Calculated properties

gas-phase dissociative electron attachment e⁻ + TaEtCl2 → TaEtCl + Cl⁻ by ωB97M-V//ωB97X-D3(BJ) (remark: not checked against measurements; a ground state's spin is unsure) → 0 K thermochemical threshold energy 1.08 eV
gas-phase dissociative electron attachment e⁻ + GeMe3(SMe) → GeMe3⁻ + SMe by ωB97M-V//ωB97X-D3(BJ) (remark: not checked against measurements) → 0 K thermochemical threshold energy 2.15 eV